Computed values

At the r2SCAN+rVV10 level, a film of Fm-3m YH2(111) on P-3m1 MgCl2(0001) shows a closest atomic contact across the interface of 3.11 Å and an interface dipole potential step ΔV of 0.796 eV.
At the r2SCAN meta-GGA level, Y2O4 (P3_121) shows a bulk elastic modulus of 155 GPa.